RPBE on r²SCAN geometries gives Ru migration by the vacancy mechanism in Ta2AlC (space group P63/mmc) (on Al's site, paired with a vacancy of Al) (remark: the same calculation in r2SCAN missed its lab check) a diffusion activation energy at constant vacancy concentration of 0.96 eV.
transition-state theory on RPBE//r²SCAN+rVV10 predicts that the reaction SiHCl3(g) → SiHCl2* + Cl* (dissociative adsorption) at two neighbouring rebonded atoms at a step's foot (bare Si and bare Si) on otherwise hydrogen-terminated Si(001) 2x1 surface with rebonded SB-type steps (4.73 nm² surface cell) (remark: r2SCAN+rVV10 missed its lab check on barriers; a barrierless path may exist; a lower path may exist) has a lg(r/s⁻¹) per free surface site, gas → TS, 1 Torr, 400 °C of -1.9, a lg(r/s⁻¹) per free surface site, gas → TS, 1 Torr, 600 °C of -1.0, a lg(r/s⁻¹) per free surface site, gas → TS, 1 Torr, 800 °C of -0.3 and a lg(r/s⁻¹) per free surface site, gas → TS, 1 Torr, 1000 °C of 0.1.
PBEsol on r²SCAN geometries predicts that Co hopping between interstitial positions in ZrB2 (space group P6/mmm, #191) (remark: not checked against measurements; may not be converged with the cell's size) has a solution energy at the highest saddle point, relative to bulk Co of 7.56 eV.
r²SCAN+rVV10 predicts that the reaction Si-Si + HF → Si-F + H-Si of one molecule with one Si-Si bond in silicon-rich amorphous SiN:H network in which H makes up 13% of the atoms (Si52N56H16 cell) (at one 2.34 Å bond picked as typical, with the attacked Si bonded to 3 N and 1 Si, and the leaving Si to 3 N and 1 Si at angles of 94°, 101° and 129° to the bond, at the transition state) (remark: the glass is a bond-switching model; other bonds change too; the highest of 2 saddles) has a partial charge of the attacked silicon from Bader analysis of 2.76 e, a Bader charge on the leaving Si atom of 2.64 e, a Bader charge on the F atom of the molecule of -0.75 e and a transferred-H Bader charge of -0.18 e.
r²SCAN+rVV10 predicts that Zr-doped rutile TiO2 (5 Zr replacing Ti in 8 formula units) (one quasi-random cell, stress-free, space group Imm2) (remark: not checked against measurements) has an average Ti–ligand bond length of 1.957 angstrom, a shortest nearest-neighbour bond length at Ti sites of 1.859 angstrom, an effective coordination number (ECoN) of Ti of 5.5, a greatest distance of any Ti atom from its ideal site of 0.18 angstrom, an average Zr–ligand bond length of 2.090 angstrom and a shortest nearest-neighbour bond length at Zr sites of 2.058 angstrom.
scalar-relativistic MP2 predicts that a pair of neutral Sb and Xe atoms in vacuum (lowest-energy electronic solution found, classical scattering integral over the repulsive part of the pair potential, energy as ECM) (remark: not checked against measurements) has a σm at 100 eV of 6.20 Å² and a σm at 300 eV of 3.86 Å².
r²SCAN+rVV10 predicts that Pca2₁ ZrO2 with Lu on 3.12% and Nb on 3.12% of the cation sites (unstressed, one Zr30LuNbO64 SQS, uniform polarization inversion, SA-type oxygen displacement across the cation planes, Pbcm structure on the path) has a transition-state volume per cation of 33.05 Å^3 and a calculated electronic band gap (at the transition state) of 3.74 eV.
r²SCAN+rVV10 predicts that a surface Ti atom (bonded to 5 O, and to O of the adsorbate; 0.7 Å below the adsorbate-free surface's top heavy atom; one of 2 alike) beside reacted hexafluoroacetylacetone (enol) (split into C5HF6O2 (on Ti) and H (on O)) on pristine (101) facet of anatase TiO2 (coverage = 0.86/nm2) (remark: other products may be lower) has a smallest bonded Ti–O distance of 1.83 angstrom, a longest Ti–O bond length of 2.07 angstrom and a Ti(surface)-O(adsorbate) bond distance of 2.06 angstrom.